{"compound": "CaCO3", "space_group": "Ama2", "method": "r2SCAN", "magnetization M [Bohr magnetons per atom]": 0.00}
{"compound": "LiCaCu2As2", "space_group": "P-3m1", "method": "r2SCAN", "magnetization M [Bohr magnetons per atom]": 0.00}
{"compound": "P3N3Cl6", "space_group": "R32", "method": "r2SCAN+D4", "magnetization M [Bohr magnetons per atom]": 0.00}
{"compound": "CaGeH", "space_group": "Cmcm", "method": "r2SCAN", "magnetization M [Bohr magnetons per atom]": 0.00}
{"compound": "NaCa4", "space_group": "P63/mmc", "method": "r2SCAN", "magnetization M [Bohr magnetons per atom]": 0.00}
{"compound": "pyrochlore Y2Pt2O7", "method": "r2SCAN", "magnetization M [Bohr magnetons per atom]": 0.00}
{"compound": "Tl3TaO4", "space_group": "Imm2", "method": "r2SCAN+rVV10", "magnetization M [Bohr magnetons per atom]": 0.00}
{"compound": "Yb3LuPd4", "space_group": "Im-3m", "method": "r2SCAN", "remark": "the magnetic order is undecided", "magnetization M [Bohr magnetons per atom]": 0.05}
{"compound": "Mg2Ti4C3O3", "space_group": "C2/m", "method": "r2SCAN", "magnetization M [Bohr magnetons per atom]": 0.00}
{"compound": "Cs2WO4", "space_group": "R3m", "method": "r2SCAN", "magnetization M [Bohr magnetons per atom]": 0.00}
{"compound": "Ba2Pt", "space_group": "R-3m", "method": "r2SCAN", "magnetization M [Bohr magnetons per atom]": 0.00}
{"compound": "Sr2FeRuO4", "space_group": "I4/mmm", "method": "r2SCAN", "magnetization M [Bohr magnetons per atom]": 0.00}